formula & symmetry & case & functional & remark & result \\
\hline
hydrogenated amorphous SiC with 42 atomic percent hydrogen (simulated as Si$_{40}$C$_{44}$H$_{60}$) & - & one He atom, energetically preferred site in one glass model, centered 2.42 Å from the nearest atom of the unperturbed network, closest approach He–H at 2.44 Å & r2SCAN+rVV10 & not checked against measurements; the glass is a bond-switching model & solution energy E$_{sol}$ (gas-phase reference, negative = bound) -0.02 eV; solution-energy zero-point correction ΔE$_{ZPE}$ 0.03 eV \\
RuAl & Pm-3m & F trapped at a vacancy of Al, F coordinated by 2 Al and 2 Ru, one Ru displaced from its site onto the Al sublattice, vacancy formation energy included, F from HF with H$_2$ as by-product, removed Al referenced to elemental Al & PBEsol on rescaled r2SCAN geometries & not checked against measurements & dissolution energy neglecting zero-point vibrations 4.61 eV; E$_{sol}$ incl. r2SCAN ZPE 4.53 eV \\
TiC & Fm-3m & Au$_{\mathrm{i}}$ & RPBE on r2SCAN geometries & not checked against measurements; it pushes an atom of C off its site & Au defect formation energy (reference: elemental bulk Au) 7.21 eV \\
an extra Al atom in amorphous W2C & - & relaxed from the largest voids, mean over sites & DFT (r2SCAN) & not checked against measurements; a learned potential made the glass; the glass settled further at some sites & formation energy in the Al-rich limit (bulk Al reference) 0.29 eV \\
hafnium nitride & Fm-3m & Ag incorporated on the N sublattice & DFT (r2SCAN) & not checked against measurements & E$_{sol}$(Ag) vs. bulk Ag and N$_2$ 9.01 eV \\
MoSi$_2$ & I4/mmm & Zn$_{\mathrm{Mo}}$ & PBEsol on r2SCAN geometries & not checked against measurements; may not be converged with the cell's size & solution energy of Zn relative to bulk Zn and bulk Mo 3.85 eV \\
CoAl & Pm-3m & F$_{\mathrm{i}}$, most stable position, F coordination: 2 Al + 2 Co, F precursor: HF, by-product: H$_2$ & DFT (r2SCAN) & not checked against measurements; run without spin, though r2SCAN would give the crystal moments & dissolution energy neglecting zero-point vibrations 4.27 eV; zero-point-corrected energy of solution ΔE$_{sol}$ 4.23 eV \\
aluminum interstitial in amorphous Ru$_{50}$Zr$_{50}$ & - & initially placed in the largest voids and relaxed, averaged over sites & DFT (r2SCAN) & not checked against measurements; a learned potential made the glass & formation energy in the Al-rich limit (bulk Al reference) -0.75 eV; solution energy at the transition state of the lowest-barrier hop (bulk Al reference) 0.33 eV \\
Ta$_2$N & P-31m & O trapped at a vacancy of N, the lowest of the inequivalent N sites, O next to 6 Ta, including the vacancy's formation, O taken from H2O with release of H2, removed N referred to the pure element & DFT (r2SCAN) & not checked against measurements & dissolution energy neglecting zero-point vibrations 2.18 eV; zero-point-corrected energy of solution ΔE$_{sol}$ 1.95 eV \\
VN & P-6m2 & interstitial Ru & PBEsol on r2SCAN geometries & not checked against measurements; it pushes an atom of V off its site & Ru defect formation energy (reference: elemental bulk Ru) 12.19 eV \\
NbC & Fm-3m & Ru on Nb's site, rich limits set by the pure elements or spontaneous vacancies, ignoring other compounds & DFT (r2SCAN) & not checked against measurements & heat of solution of bulk ruthenium at the Nb-rich limit 1.88 eV; heat of solution of bulk ruthenium at the C-rich limit 1.82 eV \\
Rh & Fm-3m & Br$_{\mathrm{i}}$, preferred site, Br with 6 Rh nearest neighbors, HBr as Br source and H$_2$ as by-product & DFT (r2SCAN) & not checked against measurements; the small cell strains the interstitial, raising its energy & dissolution energy neglecting zero-point vibrations 7.58 eV; zero-point-corrected energy of solution ΔE$_{sol}$ 7.60 eV \\